Calculated properties

K3AuH4O4 (#44) | DFT-PBEsol | energy of formation: -1.06 eV/atom
Ce2LaO3 (#164) | DFT-PBEsol | energy of formation: -2.94 eV/atom
In4P2AsSb (#6) | DFT-r2SCAN | energy of formation: -0.30 eV/atom
CoCu (#65) | DFT-PBEsol | energy of formation: 0.14 eV/atom